1. Ag7Ge (Fm-3m, no. 225), lattice parameters set to Pd7Ge values: N12-SX theoretical E_gap 0.00 eV
2. Cr8Ru (I4/mmm), +1.5% biaxial strain in the (001) plane: DFT (PBEsol) theoretical E_gap 0.00 eV
3. Sc2TaNbO8 (Pnc2, no. 30), under biaxial strain of +1.2% in the (001) plane: HSE06 hybrid DFT theoretical E_gap 4.43 eV
4. MnCoAl2 (P4/mmm, no. 123): WC theoretical E_gap 0.00 eV